| compound | space group | system | functional | remark | result |
|---|---|---|---|---|---|
| V2Fe3Al | P4/mmm | - | PBEsol+DMFT | - | maximum dynamically screened moment of a d shell in the paramagnetic state 0.697 Bohr magnetons; largest instantaneous d-shell magnetic moment 1.829 Bohr magnetons; m*/m_band 1.676 |
| WAl | P4/nmm | (100) surface, 13.0 Å film | GGA-PBEsol | - | computed VBM–CBM gap 0.00 eV |
| rhombohedral F6HgRh | R-3, no. 148 | - | HLE16 | - | max. atomic spin moment m_s 0.739 Bohr magnetons |
| tetragonal Ge6MgRh4 (001) surface | I-42m, no. 121 | 9.0 Å film | r²SCAN | - | surface energy σ 1.37 J m⁻² |
| monoclinic BiPPd4 | Cm, no. 8 | - | DFT-LDA | doubtful: it includes the strain energy of another functional's geometry | formation enthalpy -0.32 eV per atom |
| MgH2OCl2 | Pnma | - | GGA-PBEsol | - | computed lowest direct bandgap 5.436 eV |
| hexagonal GeRh2SiZn4 | P-6m2, no. 187 | Pt atom occupying a Rh lattice site (Pt(Rh)) (next to 3 Ge and 8 Zn), 1 in 8 | HSE | - | substitution energy 0.11 eV |
| trigonal Ni3TiZn2 | P-3m1, no. 164 | - | r²SCAN | - | computed VBM–CBM gap 0.00 eV |
| tetragonal Co4Ga5Rh | P4/mmm, no. 123 | - | DFT-LDA | - | N(E) within ~0.2 eV of E_F 0.600 states/eV per atom; max. atomic spin moment m_s 0.005 Bohr magnetons |
| Mo3S5Te | - | neutral vacant S site (Va(S)) (site 4 of 5) in a sheet, 27-atom cell, from the pure elements | HSE | doubtful: it includes the strain energy of another functional's geometry | ΔE_f 2.85 eV |
| tetragonal Ba2Rh | P4_2/mnm, no. 136 | - | MACE-MPA-0 (machine-learned potential) | - | mean atomic volume 42.5 Å³ per atom |
| ScSbO4 | P21/c | (001) surface, 13.2 Å film | SCAN+rVV10 | doubtful: it includes the strain energy of another functional's geometry | surface energy σ 1.75 J m⁻² |
| tetragonal AgO2Sr | P4/mmm, no. 123 | - | r²SCAN | - | mean atomic volume 14.8 Å³ per atom |
| tetragonal Al5FeMn4 (101) surface | P4/mmm, no. 123 | 11.0 Å film | MACE-MPA-0 (machine-learned potential) | - | surface energy σ 2.07 J m⁻² |
| rhombohedral MgPSe3 | R-3, no. 148 | 2D sheet, 2 layers | r2SCAN+rVV10 | - | hole effective mass (harmonic mean over directions) 0.553 m0 |
| tetragonal Rh3W | I4/mmm, no. 139 | - | SOGGA | doubtful: it includes the strain energy of another functional's geometry | formation enthalpy -0.25 eV per atom |
| monoclinic Ge4IrRh3 | Pm, no. 6 | neutral Ir interstitial (Ir(i)), 32-atom cell, from the pure elements | HSE | doubtful: it includes the strain energy of another functional's geometry | ΔE_f 1.70 eV |
| tetragonal CaIn2Ni2 (100) surface | I4/mmm, no. 139 | 8.6 Å film | GGA-PBEsol | - | surface energy σ 1.03 J m⁻² |
| orthorhombic P2S3 | Pmn2_1, no. 31 | As atom occupying a P lattice site (As(P)), 1 in 16 | MACE-MPA-0+D3(BJ) (machine-learned potential) | doubtful: it relaxed to a cell whose proportions differ from the given one's by over 8% | substitution energy -0.01 eV |
| monoclinic AlAs3Ga2 | C2, no. 5 | - | r²SCAN | - | unit-cell edge length a 12.68 Å; b 5.670 Å; c-axis length 8.017 Å |
| VNi2Ge | - | (010) film, about 8 Å thick (on the ordered crystal's own axes), with Pt for the outermost Ni | GGA-PBEsol | - | N(E) within ~0.2 eV of E_F 0.745 states/eV per atom |
| orthorhombic AlAs3BGa (100) surface | Imm2, no. 44 | 7.5 Å film | DFT-LDA | doubtful: it includes the strain energy of another functional's geometry | surface energy σ 0.86 J m⁻² |
| CsBeBr3 | R3m | neutral Br vacancy, 35-atom cell, from the pure elements | r²SCAN | doubtful: it includes the strain energy of another functional's geometry | ΔE_f 3.92 eV |
| orthorhombic Cd2HgSSe2 (110) surface | Cmc2_1, no. 36 | 12.8 Å film | rev-vdW-DF2 | - | CBM depth below vacuum 4.88 eV |